Computed values

LDA (VWN) gives Mo2IrRh (space group I4/mmm) a calculated bandgap energy of 0.00 eV.
PBEsol+D3 predicts that Sr2ZnAsBi (space group Cmc21) (remark: doubtful: the gap is so narrow that the bands may be crossed or inverted) has a calculated bandgap energy of 0.08 eV.
hybrid DFT (HSE06) predicts that InGa6N5As2 (space group R3m) has a calculated bandgap energy of 0.00 eV.
r2SCAN+SOC gives Fr2AsCl5 (space group I4mm) (+1.5% biaxial strain in the (001) plane) a calculated bandgap energy of 3.58 eV.
hybrid DFT (HSE06) predicts that LuNi3Cu2 (space group P6/mmm) has a calculated bandgap energy of 0.00 eV.
DFT-PBEsol gives BaMg5P4 (space group P-3m1) (ε = +2.25% along [1-100], all other strain components zero) a calculated bandgap energy of 0.77 eV.
DFT-PBEsol gives MgHfRh4Zn2 (space group P4/mmm) a calculated bandgap energy of 0.00 eV.
hybrid DFT (HSE06) predicts that CsAgH4N2 (space group Pm) has a calculated bandgap energy of 2.39 eV.